SrBa₂SiO₅ in I4/mcm / optB88-vdW (remark: doubtful: it includes the strain energy of another functional's geometry) / mixing energy relative to Ba₃SiO₅ and Sr₃SiO₅ in the I4/mcm structure: 56.43 meV/atom
Sr₂BaSiO₅ in Fmmm / r²SCAN+D3(BJ) (remark: doubtful: the cell and its end members may not have kept one structure) / mixing energy relative to Ba₃SiO₅ and Sr₃SiO₅ in the I4/mcm structure: 49.26 meV/atom